triclinic Sm2B4O9 [P-1] by r2SCAN meta-GGA → ΔH_f -3.1 eV per atom
hexagonal Pd6SiAs2 [P-62m] by r2SCAN meta-GGA → ω_p 4.14 eV, RMS Fermi velocity 4.50 ×10⁵ m/s, interconnect figure of merit ρλ 15.7 ×10⁻¹⁶ Ω m², minimum plasma frequency 3.80 eV, largest intraband plasma frequency 4.30 eV, product of bulk resistivity and mean free path (ρ_0λ) along the optimal axis 14.7 ×10⁻¹⁶ Ω m²
ScMg3Pt4 [Pmma] by r2SCAN meta-GGA → average atomic basin volume of scandium from Bader analysis 9.6 Å³, average atomic basin volume of magnesium from Bader analysis 5.2 Å³, average atomic basin volume of platinum from Bader analysis 25.9 Å³
rhombohedral Tl3Bi3PaS8 [R-3m] by r²SCAN+rVV10 → avg. Bader charge (Tl) 0.62 e, avg. Bader charge (Bi) 1.36 e, avg. Bader charge (Pa) 2.22 e, avg. Bader charge (S) -1.02 e
C28H28Br2N2O12 [P-1] by r²SCAN+rVV10 shifted to the HSE06 gap → energy at which direct absorption first reaches 1 per micrometre 3.16 eV, computed onset–gap separation (E_onset − E_gap) 0.08 eV, energy at which direct absorption first reaches 10 per micrometre 3.16 eV, direct absorption coefficient at 589 nm 0.00 per μm, limiting efficiency of a 0.5-micrometre-thick solar cell based on the direct absorption spectrum 2.9 %
rhombohedral CsK2PuF6 [R3] by r²SCAN+U → magnitude of the Pu spin magnetic moment with spin-orbit coupling 4.22 μ_B, total spin magnetic moment with spin-orbit coupling 4.86 μB per formula unit
tetragonal HoCoIn5 [P4/mmm] by r2SCAN meta-GGA → per-atom electron population of the occupied Ho(5d) states 2.5, occupied Ho 5d band center relative to the Fermi level -2.52 eV, per-atom electron population of the occupied Co(3d) states 8.0, occupied Co 3d band center relative to the Fermi level -1.36 eV, per-atom electron population of the occupied In(5s) states 1.1, occupied In 5s band center relative to the Fermi level -5.92 eV
Cs2TaBr2Cl4 [I4/mmm] by r²SCAN+rVV10 → avg. Bader charge (Cs) 0.87 e, avg. Bader charge (Ta) 2.22 e, avg. Bader charge (Br) -0.63 e, avg. Bader charge (Cl) -0.67 e